Simulation summary

compound & space group & functional & mean imaginary part of the interband dielectric function from 800 to 2500 nm \\
\hline
C15 Al$_2$Eu & - & r2SCAN meta-GGA & 44 \\
SnIrTe4 & C2/m & r²SCAN+rVV10 & 21 \\
Rh$_6$HfGe$_3$P & P-6m2, hexagonal & r2SCAN meta-GGA & 23 \\
Au$_5$Ag$_3$ & Cmmm, orthorhombic & r2SCAN meta-GGA & 13 \\
Ga$_2$MnSrGe & P4/mmm, tetragonal & r2SCAN meta-GGA & 20 \\
ThPSe & P4/nmm, tetragonal & r2SCAN meta-GGA & 2.4 \\
MgLaGe$_2$ & I4$_1$/amd, tetragonal & r2SCAN meta-GGA & 30 \\
Rh$_3$NiY$_2$ & R-3m, rhombohedral & r2SCAN meta-GGA & 56 \\
Sc$_2$AsSe & P6$_3$/mmc, hexagonal & r2SCAN meta-GGA & 8.5 \\
ZnCu$_4$Ir & Cmmm, orthorhombic & r2SCAN meta-GGA & 34 \\
Al$_2$VTi$_3$C$_2$ & P3m1, trigonal & r2SCAN meta-GGA & 29 \\
Pd$_2$Fe$_3$ & P4/mmm, tetragonal & r2SCAN meta-GGA & 31 \\
Co$_3$NiTe$_8$ & R-3m, rhombohedral & r²SCAN+rVV10 & 23 \\
Pd$_6$Ba$_2$As$_3$ & P-62m, hexagonal & r2SCAN meta-GGA & 28 \\
Sr2GaSbP & P21/m & r²SCAN+rVV10 & 3.8 \\
Pd$_6$Ba$_2$SbAs & R-3m, rhombohedral & r2SCAN meta-GGA & 20 \\
NiCoFe$_6$ & R-3m, rhombohedral & r2SCAN meta-GGA & 35 \\
Ni$_2$Y$_2$B$_2$CN & P4mm, tetragonal & r2SCAN meta-GGA & 18 \\
Hf$_8$ON$_2$ & C2/m, monoclinic & r2SCAN meta-GGA & 29 \\
V$_2$TiC$_3$ & C2/m, monoclinic & r2SCAN meta-GGA & 21 \\
Zr$_2$BiSe$_6$ & C2/m, monoclinic & r²SCAN+rVV10 & 7.2 \\
Nb2NiS6 & C2/m & r²SCAN+rVV10 & 4.5 \\
AlNi$_4$Nb & C2/m, monoclinic & r2SCAN meta-GGA & 31 \\
In$_3$Co$_2$La$_9$ & P-3m1, trigonal & r2SCAN meta-GGA & 40 \\